First-principles data

Crystal & Symmetry & Theory & Bandgap calculated with spin–orbit coupling (SOC) [eV] & Mass density [g/cc] & E_compound − E_competing phases [meV atom⁻¹] \\
\hline
triclinic Cu15Mg8GaSi8Se24S8 & P1 & r2SCANh & 1.92 & 4.39 & 44 \\